Simulation summary

slab model of the monoclinic ZrO2 (-111) surface (P21/c, free-standing, 6 cation layers), bare, doped with 1 Hf for Zr per 44 Å² cell, dopants in the outermost cation layer by one-shot HSE06 on r2SCAN+rVV10 orbitals and geometries (remark: not checked against measurements; the k-mesh can miss a band edge) -> ionisation energy at the face closer to the dopants 7.62 eV, ionisation energy of the far face 7.56 eV, EEA at the dopant-side face 2.57 eV, electron affinity (E_vac − EC), far face 2.51 eV, computed bandgap energy (counting any surface states) 5.05 eV